DFT results

Task: estimate the r2SCAN result for rhombohedral ordered Si2.5Ge0.5C2 (R3m) (remark: doubtful: it includes the strain energy of another functional's geometry).
Answer: formation energy -0.04 eV/atom

Task: estimate the MS2 result for an isolated sheet of VWS2Se2 (remark: doubtful: it includes the strain energy of another functional's geometry).
Answer: formation energy -0.73 eV/atom

Task: estimate the PBE result for trigonal HfZrVO6 (P3m1).
Answer: formation energy -2.88 eV/atom

Task: estimate the PW91 result for cubic NbRu2Ti (Fm-3m).
Answer: formation energy -0.47 eV/atom

Q: What does PBEsol give for AuScZr2O6 (Pmm2)?
A: The formation energy is -2.68 eV/atom.

Q: What does PET-OMAD-S+D3(BJ) (machine-learned potential) give for monoclinic ordered Ga0.5Al0.5N (Cm) (Cm-ordered, unlike-pair fraction 56%)?
A: The formation energy is -1.12 eV/atom.

Q: What does r2SCAN give for rhombohedral Nb2Si4C5 (R-3m) (remark: doubtful: it includes the strain energy of another functional's geometry)?
A: The formation energy is -0.11 eV/atom.

Task: estimate the MACE-MPA-0 (machine-learned potential) result for rhombohedral SnCdS2 (R-3m).
Answer: formation energy -0.45 eV/atom

Task: estimate the SCAN result for trigonal Al2NP (P3m1) (remark: doubtful: it includes the strain energy of another functional's geometry).
Answer: formation energy -0.86 eV/atom

Task: estimate the SevenNet-l3i5+D3(BJ) (machine-learned potential) result for tetragonal Ga2NAs (P-4m2) (remark: doubtful: it relaxed to a cell whose proportions differ from the given one's by over 8%).
Answer: formation energy -0.14 eV/atom

Task: estimate the PBE result for orthorhombic Na2ZnGeO4 (C2221) (remark: doubtful: it includes the strain energy of another functional's geometry).
Answer: formation energy -1.68 eV/atom

Task: estimate the LDA result for monoclinic MnV2O6 (C2/m) (remark: doubtful: it includes the strain energy of another functional's geometry).
Answer: formation energy -2.42 eV/atom
In experiments on MnV2O6 (C2/m), the formation enthalpy is -477.9 kcal/mol (powder, 298.15 K, from the elements, solution calorimetry).

Task: estimate the PET-OMAD-S (machine-learned potential) result for tetragonal TiWMo2Si8 (I-4m2).
Answer: formation energy -0.54 eV/atom

Q: What does PBEsol give for rhombohedral IrCoSi4 (R-3m)?
A: The formation energy is -0.55 eV/atom.

Task: estimate the LDA result for cubic ZrS2O6 (Pa-3) (remark: doubtful: it includes the strain energy of another functional's geometry).
Answer: formation energy -2.26 eV/atom

Task: estimate the SCAN result for tetragonal Ba3GeSe4 (P4/mmm) (remark: doubtful: it includes the strain energy of another functional's geometry).
Answer: formation energy -1.68 eV/atom